First-principles data

C$_{8}$H$_{18}$As$_{2}$O$_{4}$ [C2/m] was studied in r²SCAN+D3(BJ), where its E$_{form}$ equals -0.36 eV/atom.

Within LDA, KSrGeO3F [P-6m2] is found to have an E$_{form}$ of -2.53 eV/atom.

Within SevenNet-l3i5 (machine-learned potential), ordered MgS$_{0.25}$Se$_{0.25}$Te$_{0.5}$ [P$\bar{4}$m2] is found to have an E$_{form}$ of -1.08 eV/atom.

Mn$_{6}$O [P$\bar{3}$1m] was studied in SCAN (remark: doubtful: it includes the strain energy of another functional's geometry), where its E$_{form}$ equals 0.10 eV/atom.

Co$_{4}$NiAl$_{5}$ [P4/mmm] was studied in MS1 (remark: doubtful: it includes the strain energy of another functional's geometry), where its E$_{form}$ equals -0.67 eV/atom.

Within r²SCAN, W$_{4}$NbMo$_{5}$ [P4/mmm] is found to have an E$_{form}$ of -0.04 eV/atom.

Within LDA, Cs2PbSi [Cmcm] (remark: doubtful: it includes the strain energy of another functional's geometry) is found to have an E$_{form}$ of 0.06 eV/atom.

Within LDA, RbInI$_{4}$O$_{12}$ [C2] (remark: doubtful: it includes the strain energy of another functional's geometry) is found to have an E$_{form}$ of -0.70 eV/atom.

RhAgF$_{6}$ [R$\bar{3}$] was studied in PBEsol, where its E$_{form}$ equals -1.33 eV/atom.

La$_{3}$RuAl [Fmmm] was studied in PBEsol, where its E$_{form}$ equals -0.27 eV/atom.

Within PET-OMAD-S (machine-learned potential), Si$_{9}$C$_{7}$ [P3m1] (remark: doubtful: it includes the strain energy of another functional's geometry) is found to have an E$_{form}$ of 0.44 eV/atom.

Within LDA, Cu4CoSi2S7 [C2] (remark: not the ground state; doubtful: it includes the strain energy of another functional's geometry) is found to have an E$_{form}$ of -0.49 eV/atom.

Within PBEsol, TaCr2AlC2 [P63/mmc] is found to have an E$_{form}$ of -0.33 eV/atom.

Within HSE06, Co$_{3}$Pt$_{4}$Cu [P4/mmm] is found to have an E$_{form}$ of -0.43 eV/atom.

MgHgPb2As4 [I-4] was studied in r²SCAN, where its E$_{form}$ equals -0.10 eV/atom.

Within SG4, HgPbZn$_{2}$Te$_{4}$ [C2/m] is found to have an E$_{form}$ of -0.17 eV/atom.